Al (fcc) sigma-7 (321)[-111] symmetric tilt grain boundary with Cd solute, Al-site substitution at the loosest site, GB area per solute 1.19 nm² by DFT (r2SCAN) (remark: this method missed its lab check) → dopant or impurity segregation energy, bulk Al substitutional site as zero (negative if trapped) -0.44 eV